## Mg$_{2}$Zr$_{2}$Sc (I4/mmm, tetragonal)
SevenNet-0 (machine-learned potential) results
remark: doubtful: it relaxed to a cell whose proportions differ from the given one's by over 8%; without LO-TO splitting
highest phonon wavenumber at q = 0 (without LO–TO splitting): 206 cm⁻¹

## Ni3InSn2 (P6/mmm)
MACE-MPA-0 (machine-learned potential) results
remark: without LO-TO splitting
highest phonon wavenumber at q = 0 (without LO–TO splitting): 228 cm⁻¹

## Ti$_{3}$PbO (Pm-3m, cubic)
SevenNet-0 (machine-learned potential) results
remark: without LO-TO splitting
highest phonon wavenumber at q = 0 (without LO–TO splitting): 370 cm⁻¹

## AuAg$_{4}$In (Cmmm, orthorhombic)
DFT-PBEsol results
remark: without LO-TO splitting
highest phonon wavenumber at q = 0 (without LO–TO splitting): 162 cm⁻¹

## Hf$_{6}$Ga$_{2}$C (P4/mmm, tetragonal)
DFT-PBEsol results
remark: without LO-TO splitting
highest phonon wavenumber at q = 0 (without LO–TO splitting): 644 cm⁻¹

## K2CaTiSe4 (P2/m)
PET-MAD-S 1.6 (machine-learned potential) results
remark: without LO-TO splitting
highest phonon wavenumber at q = 0 (without LO–TO splitting): 258 cm⁻¹

## Mg$_{4}$Sn$_{3}$S$_{7}$ (Imm2, orthorhombic)
DFT-PBEsol results
remark: without LO-TO splitting
highest phonon wavenumber at q = 0 (without LO–TO splitting): 321 cm⁻¹

## PbFI, atomically thin sheet, uniaxial ΔL/L$_{0}$ = +1% along the in-plane direction orthogonal to a shortest lattice vector
DFT (LDA) results
remark: without LO-TO splitting
highest phonon wavenumber at q = 0 (without LO–TO splitting): 348 cm⁻¹

## Sc4Sb2AsP (P-3m1)
DFT-PBEsol results
remark: without LO-TO splitting
highest phonon wavenumber at q = 0 (without LO–TO splitting): 296 cm⁻¹

## CaCu$_{2}$O$_{3}$ (Cmmm, orthorhombic)
MACE-MPA-0 (machine-learned potential) results
remark: without LO-TO splitting
highest phonon wavenumber at q = 0 (without LO–TO splitting): 564 cm⁻¹

## Ga$_{8}$In$_{4}$AsPSb$_{10}$ (Cm, monoclinic)
PET-OMAD-S (machine-learned potential) results
remark: without LO-TO splitting
highest phonon wavenumber at q = 0 (without LO–TO splitting): 325 cm⁻¹

## UFeSn (P-62m, hexagonal)
PET-OMat-S (machine-learned potential) results
remark: without LO-TO splitting
highest phonon wavenumber at q = 0 (without LO–TO splitting): 269 cm⁻¹